- O vacancy near the interface of orthorhombic HfO$_{2}$(100) on amorphous Al$_{2}$O$_{3}$, 0.1 Å into the orthorhombic HfO2 from interface 2, at a site bonded to 1 Al + 2 Hf: HSE06 (remark: one site in one model; a metastable level; this method missed its lab check; includes rebonding) vertical level above valence band of orthorhombic HfO2 (charge +1 to 0) 5.60 eV, relaxation energy after the vertical transition (charge +1 to 0) 1.71 eV, vertical level above valence band of orthorhombic HfO2 (charge 0 to +1) 2.26 eV, relaxation energy after the vertical transition (charge 0 to +1) 1.63 eV, mass-weighted displacement ΔQ between the charge states (+1/0) 7.9 amu^½ Å